Computed values

- NbRuCo$_{4}$ (F-43m): PBEsol mean density of states in a window of roughly ±0.4 eV centred on E$_{F}$ 1.327 states/eV per atom, near-E$_{F}$ spin polarization -37.61 %, largest single-site spin moment (m$_{max}$) 1.407 μB